{"formula": "TmNiGa4", "sg": "Cmcm", "case": "(010) surface, ending in half a plane of Ga over Ga", "xc": "r²SCAN", "outward relaxation of surface Ga atoms relative to the slab center [angstrom]": -0.18}
{"formula": "TeSe5", "sg": "C2", "case": "electron self-trapping", "xc": "r2SCAN+rVV10", "remark": "no self-trapped carrier was found", "self-trapping energy [eV]": 0.00}
{"formula": "Cu3PSe3S", "sg": "Cm", "case": "(110) surface, ending in half a plane of Cu over Se, from the bulk band edges", "xc": "r²SCAN", "electron affinity [eV]": 4.22}
{"formula": "ZrIr3B4", "sg": "P63/m", "case": "(10-10) slab, outermost layer Ir, subsurface B", "xc": "r²SCAN", "work function Φ [eV]": 5.10}
{"formula": "Ca4MgS5", "sg": "Immm", "case": "(011) slab, outermost layer a half-occupied layer of Mg, subsurface S", "xc": "r²SCAN", "surface energy [J/m²]": 0.67}
{"formula": "Bi2Ir2O7", "sg": "Fd-3m", "case": "dilute Cu solute", "xc": "r²SCAN", "remark": "it replaces Bi; with a chemical potential of -1.61 eV for the replaced atom", "E_sol relative to the pure solute element [eV]": -1.01}
{"formula": "ScSbTe3", "sg": "Pnma", "case": "Cr on Sc's site", "xc": "r2SCAN+rVV10 with HSE06 band edges", "ZPL (h⁺ capture at q = -1) [eV]": 0.99, "reorganisation energy λ for hole capture by a centre of charge -1 [eV]": 0.25, "average phonon energy ⟨ħω⟩ for hole trapping at a defect of charge -1 [meV]": 12, "Huang–Rhys factor (lower bound) for hole capture in the -1 charge state": 20.2, "classical barrier for nonradiative hole capture in charge state -1 [eV]": 0.56, "Eem (radiative h⁺ capture, initial charge -1) [eV]": 0.74}
{"formula": "Sc3CuO", "sg": "Cmcm", "case": "(001) slab, outermost layer ScCu, subsurface Sc and, on the other side, outermost layer Sc, subsurface O", "xc": "r²SCAN", "surface energy averaged over both terminations [J/m²]": 1.56, "half the trace of the mean surface stress tensor (tensile positive) [N/m]": 0.8}
{"formula": "rutile SnO2", "sg": "P42/mnm", "case": "Ga_Sn-N_O pair", "xc": "HSE06", "remark": "Ga_Sn–N_O(+3) has rearranged away from the named sites", "metastable (+3/+2) defect level above the top of the valence band [eV]": 1.98, "metastable (+3/+2) defect level below the bottom of the conduction band [eV]": 0.86}
{"formula": "AgAlSiSe4", "sg": "I-4", "case": "Sr on Ag's site", "xc": "r2SCAN+rVV10 with HSE06 band edges", "unpaired-spin count for q = +1": 0.00, "unpaired-spin count for q = 0": 1, "unpaired-spin count for q = -1": 0.00}
{"formula": "KNa2P3O9", "sg": "P-1", "case": "C_O defect, 2i site at (0.15, 0.87, 0.35)", "xc": "r2SCAN with HSE06 band edges", "(+2/+1) defect level above the top of the valence band [eV]": 1.10, "(+2/+1) defect level below the bottom of the conduction band [eV]": 6.06, "(-1/-2) defect level above the top of the valence band [eV]": 5.35, "(-1/-2) defect level below the bottom of the conduction band [eV]": 1.81}
{"formula": "Zn2MnTe3", "sg": "Cc", "case": "(010) slab, outermost layer ZnMnTe2, subsurface Zn2Te2", "xc": "r2SCAN+rVV10", "outward relaxation of surface Te atoms relative to the slab center [angstrom]": 0.22, "outward relaxation of surface Mn atoms relative to the slab center [angstrom]": -0.57, "outward relaxation of surface Zn atoms relative to the slab center [angstrom]": -0.56}
{"formula": "ordered Ga0.875Al0.125P", "sg": "F-43m", "case": "Al_Ga defect, 24g site at (0.0, 0.25, 0.25), under growth conditions most favorable to the defect", "xc": "r2SCAN with HSE06 band edges", "defect formation energy E^f for a mid-gap Fermi level [eV]": 0.00}
{"formula": "cubic SrTiO3", "sg": "Pm-3m", "case": "Ru_Sr defect", "xc": "r2SCAN with HSE06 band edges", "remark": "further charges may be stable; The perfect crystal gains by a distortion that a defect or a carrier set off in the larger supercell, so it is probably unstable at 0 K, and these numbers are for the undistorted form", "(+4/+3) defect level above the top of the valence band [eV]": 0.73, "(+4/+3) defect level below the bottom of the conduction band [eV]": 2.61, "(+3/+2) defect level above the top of the valence band [eV]": 1.17, "(+3/+2) defect level below the bottom of the conduction band [eV]": 2.17, "(+2/+1) defect level above the top of the valence band [eV]": 1.77, "(+2/+1) defect level below the bottom of the conduction band [eV]": 1.57}
{"formula": "LaGaTeO6", "sg": "P-31c", "case": "(10-12) surface, ending in 2 O over 2 O and GaTe", "xc": "r²SCAN", "surface energy [J/m²]": 1.08}
{"formula": "Ca2NbMoO6", "sg": "C2/m", "case": "(11-1) slab, outermost layer O, subsurface NbMoO2, from the bulk band edges", "xc": "r2SCAN+U", "electron affinity [eV]": 2.37}
{"formula": "VZn3", "sg": "P4/mmm", "case": "(100) slab, outermost layer 2 Zn, subsurface VZn", "xc": "r²SCAN", "work function Φ [eV]": 3.89}
{"formula": "TbErAg2Se4", "sg": "Cmm2", "case": "F_Se defect, Wyckoff position 4d (0.2, 0, 0.72)", "xc": "r2SCAN with HSE06 band edges", "remark": "further charges may be stable; 4f levels left out", "(+1/-1) defect level above the top of the valence band [eV]": 1.65, "(+1/-1) defect level below the bottom of the conduction band [eV]": 0.17}
{"formula": "L11 AgSbTe2", "case": "(10-11) slab, outermost layer a half-occupied layer of Sb, subsurface Te", "xc": "r2SCAN+rVV10", "half the trace of the surface stress tensor (tensile positive) [N/m]": 0.4}
{"formula": "Na4AgF5", "sg": "Immm", "case": "Na vacancy, site 4i at 0 0 0.4, in the growth that favours it most", "xc": "r2SCAN with HSE06 band edges", "remark": "further charges may be stable; Its formation energy is below zero at every Fermi level, so either the crystal takes up this defect in bulk, or a competing phase that would limit it isn't listed", "defect formation energy E^f for a mid-gap Fermi level [eV]": -0.74}
{"formula": "SrPdTeO6", "sg": "P312", "case": "(11-22) surface, ending in O over 2 O", "xc": "r²SCAN", "outward relaxation of surface O atoms relative to the slab center [angstrom]": -0.10}
{"formula": "Ca4GeN4", "sg": "P-1", "case": "(001) slab, outermost layer Ca, subsurface CaN", "xc": "r²SCAN", "surface energy [J/m²]": 1.38}
{"formula": "SrMnSeO6", "sg": "P312", "case": "(11-20) surface, ending in O over O and O, from the bulk band edges", "xc": "HSE06", "electron affinity [eV]": 4.29}
{"formula": "CuNiSbS3", "sg": "P212121", "case": "Sb on Ni's site, in the growth that favours it most", "xc": "r2SCAN with HSE06 band edges", "remark": "further charges may be stable", "energy of formation for net charge +1 with the electron chemical potential at the VBM [eV]": 0.38}
{"formula": "Ca3Al2As4", "sg": "C2/c", "case": "Tm_Ca defect, Wyckoff 4e, x = 0, y = 0.1, z = 0.25", "xc": "r2SCAN with HSE06 band edges", "remark": "4f levels left out", "(+1/0) defect level above the top of the valence band [eV]": 1.58, "(+1/0) defect level below the bottom of the conduction band [eV]": 0.15}
{"formula": "monoclinic ZrO2", "sg": "P21/c", "case": "Mg on Zr's site next to N on O's site", "xc": "HSE06", "(+3/+2) defect level above the top of the valence band [eV]": 1.41, "(+3/+2) defect level below the bottom of the conduction band [eV]": 3.80, "(+2/+1) defect level above the top of the valence band [eV]": 2.14, "(+2/+1) defect level below the bottom of the conduction band [eV]": 3.07, "(+1/0) defect level above the top of the valence band [eV]": 2.38, "(+1/0) defect level below the bottom of the conduction band [eV]": 2.83}
{"formula": "FeSi4P4", "sg": "P1", "case": "S on P's site, site 1a at 0.16 0.01 0.31", "xc": "HSE06", "(+1/0) defect level above the top of the valence band [eV]": 1.83, "(+1/0) defect level below the bottom of the conduction band [eV]": 0.04}
{"formula": "Cu2GeS3", "sg": "Imm2", "case": "Cu vacancy, in the growth that favours it most", "xc": "r2SCAN with HSE06 band edges", "energy of formation for net charge 0 with the electron chemical potential at the VBM [eV]": 0.72, "energy of formation for net charge -1 with the electron chemical potential at the VBM [eV]": 0.75}
{"formula": "CeNdO2Br2", "sg": "P4mm", "xc": "r2SCAN+rVV10", "closest Ce–O contact distance [angstrom]": 2.35, "closest Nd–O contact distance [angstrom]": 2.36, "closest Nd–Br contact distance [angstrom]": 3.24, "closest Ce–Br contact distance [angstrom]": 3.26}
{"formula": "InTa(PO4)2(SO4)", "sg": "Cc", "case": "Sn_In defect", "xc": "HSE06", "(+1/0) defect level above the top of the valence band [eV]": 4.19, "(+1/0) defect level below the bottom of the conduction band [eV]": 0.85, "(0/-1) defect level above the top of the valence band [eV]": 4.32, "(0/-1) defect level below the bottom of the conduction band [eV]": 0.73}
{"formula": "Ba2HfTiO6", "sg": "P4mm", "case": "Al_Ti defect", "xc": "r2SCAN with HSE06 band edges", "free-to-bound emission linewidth at 300 K (electron capture in charge state 0) [eV]": 0.65}
{"formula": "ZnMo2O7", "sg": "P21", "case": "Mo_Zn defect", "xc": "HSE06", "(+4/+3) defect level above the top of the valence band [eV]": 1.59, "(+4/+3) defect level below the bottom of the conduction band [eV]": 3.26, "(+3/+2) defect level above the top of the valence band [eV]": 1.95, "(+3/+2) defect level below the bottom of the conduction band [eV]": 2.90, "(+2/+1) defect level above the top of the valence band [eV]": 2.62, "(+2/+1) defect level below the bottom of the conduction band [eV]": 2.23}